Computed values

With BEEF-vdW, we obtain for ordered ZrPdCuGa₀.₅In₀.₅ (space group No. 115) a calculated Eg of 0.00 eV. With DFT-HSE06, we obtain for a neutral silver-on-antimony antisite defect (site 3 of 3) in Sr₂PdAg₃Sb₄ (strontium palladium silver antimonide) (space group No. 115) (supercell size: 40 atoms, reference: pure elements) (remark: doubtful: it includes the strain energy of another functional's geometry) a formation energy of 1.28 eV. With SCAN+rVV10, we obtain for the (110) surface of NbW2Ge2Si4 (space group I4mm) (9.2 Å film) a work function of 4.38 eV. Calculations on ordered NbMoS₃.₅Se₀.₅ (space group No. 156) with HSE06+D3(BJ) yield a DOS near EF (about ±0.4 eV) of 0.282 states/eV per atom. With DFT-r2SCAN, we obtain for a neutral zinc-on-yttrium antisite defect in Y-Zn-Ga compound YZnGa₂ (space group No. 123) (supercell size: 32 atoms, reference: pure elements) a formation energy of 3.47 eV. Calculations on the (010) surface of TaNbN (space group P21/m) (9.3 Å film) with optB88-vdW yield a work function of 3.45 eV. Calculations on Pb₄AsI₅ (space group No. 2) with MS-PBEl yield a calculated largest spacing between adjacent energy levels near the Fermi level of 0.888 eV and a calculated electronic gap between occupied and empty levels of 0.888 eV. With DFT-PBEsol, we obtain for a neutral vacant oxygen site (next to 2 Ta) in Sr₂TaO₄ (strontium tantalum oxide) (space group No. 139) (calculated in a cell of 35 atoms) a mean outward NN displacement Δr around the defect of -0.541 angstrom and a maximum atomic displacement in the host lattice of 0.541 angstrom. With PET-OMat-S (machine-learned potential), we obtain for the (10-10) surface of Sc4CoPd2Zn (space group R-3m) (4.0 Å film) a surface formation energy of 1.29 J/m². Calculations on tin replacing indium in BaIn₂Sb (barium indium antimonide) (space group No. 99) (site fraction 1/16) with vdW-DF3-opt2 (remark: doubtful: it includes the strain energy of another functional's geometry) yield a substitutional energy of 0.16 eV. Calculations on a (100)-oriented surface of Nb-Ru compound NbRu₃ (space group No. 139) (film thickness 3.8 Å) with DFT-r2SCAN yield a DOS near EF (about ±0.2 eV) of 1.629 states/eV per atom. Calculations on bismuth replacing nickel in L12 Ni₃Si (site fraction 1/24) with DFT-HSE06 yield a substitutional energy of 3.67 eV. Calculations on lithium replacing gallium in Y-Pt-Ga compound YPt₆Ga (space group No. 123) (site fraction 1/4) with PET-OMAD-S (machine-learned potential) yield a substitutional energy of 0.38 eV. Calculations on a (110)-oriented surface of La-Y-Pt compound LaYPt₂ (space group No. 38) (film thickness 10.2 Å) with DFT-HSE06 (remark: doubtful: it includes the strain energy of another functional's geometry) yield a surface formation energy of 0.98 J/m². With r2SCAN+rVV10, we obtain for Mn substituting for Ni in Heusler LiNi2Ge (space group Fm-3m) (1 in 16) a DOS near EF (about ±0.4 eV) of 0.515 states/eV per atom, a spin polarization ratio near the Fermi energy of -8.47 %, a M_tot per cell of 5.965 μ_B and a largest atomic spin magnetic moment of 3.676 μ_B. Calculations on the (11-20) surface of Al3B2As5 (space group R3m) (7.5 Å film) with DFT-r2SCAN yield an electron affinity (EA) of 4.31 eV. With DFT-PBEsol, we obtain for MgMnBi₂S₄Cl₂ (space group No. 12) (remark: not the ground state) a frequency of the lowest Γ-point optical mode (negative values denote imaginary frequencies) of 42.52 1/cm. With DFT-r2SCAN, we obtain for Zr3TiCo4Ge4 (space group Cm) an average distance d_avg from Ti to the 14 nearest atoms of 2.858 angstrom and an average distance d_avg from Zr to the 14 nearest atoms of 2.929 angstrom. Calculations on zirconium replacing indium in InVO₄-V (site fraction 1/4) with DFT-HSE06 yield a calculated electronic gap between occupied and empty levels of 1.695 eV, a M_tot per cell of 1 μ_B and a largest atomic spin magnetic moment of 0.829 μ_B. With TM, we obtain for a neutral platinum-on-selenium antisite defect (site 1 of 2) in a sheet of ordered PtS₀.₅Se₁.₅ (supercell size: 24 atoms, reference: pure elements) (remark: doubtful: it includes the strain energy of another functional's geometry) a formation energy of 2.42 eV. With DFT-HSE06, we obtain for a neutral vacant bromine site (site 2 of 2) in Rb₄AuBr₃ (rubidium gold bromide) (space group No. 65) (calculated in a cell of 32 atoms) a calculated largest spacing between adjacent energy levels near the Fermi level of 2.971 eV, a calculated electronic gap between occupied and empty levels of 0.529 eV, a M_tot per cell of 1 μ_B and a largest atomic spin magnetic moment of 0.020 μ_B. With DFT-PBEsol, we obtain for a (100)-oriented surface of GdPt₂Ge₂ (gadolinium platinum germanide) (space group No. 129) (film thickness 6.4 Å) a DOS near EF (about ±0.2 eV) of 0.874 states/eV per atom and a largest atomic spin magnetic moment of 6.967 μ_B. Calculations on ordered Ba₀.₂₅Ca₀.₇₅O (space group No. 221) with SevenNet-0 (machine-learned potential) yield a ΔEf of -2.70 eV atom⁻¹. With DFT-r2SCAN, we obtain for CdCr₂SnO₆ (cadmium chromium tin oxide) (space group No. 146) a largest atomic spin magnetic moment of 2.890 μ_B.